Calculated properties

## CoPtNi, (001) film, about 13 Å thick ({0001} on the underlying hexagonal axes)
DFT-PBE results
D(E) averaged from about 0.2 eV below to about 0.2 eV above EF: 1.258 states/eV per atom
DOS spin polarization near EF: -67.75 %
largest local magnetic moment (spin contribution): 1.914 Bohr magnetons

## theta-alumina(100) (C2/m), 17.4 Å film
TPSS results
remark: doubtful: it includes the strain energy of another functional's geometry
surface energy σ: 0.71 J m-2
lab value: Al2O3 (phase not stated): mean surface energy = 0.905 J/m² (face)